formula, space group, theory, mean density of states in a window of roughly ±0.2 eV centred on E_F [states/eV per atom], polycrystalline shear modulus in the Voigt-Reuss-Hill approximation [GPa], E_Hill [GPa], elastic stiffness coefficient c11 [GPa], elastic stiffness coefficient c12 [GPa], elastic stiffness coefficient c13 [GPa]
La₃In₂Ga, P3̄m1, DFT-HSE06, 0.334, 27.98, 71.31, 100.1, 34.07, 22.92